| formula | space group | system | functional | surface energy [J/m²] |
|---|---|---|---|---|
| epsilon-Ti2N | P42/mnm | (001) surface, 4.5 Å film | PET-OMAD-S (machine-learned potential) | 2.7 |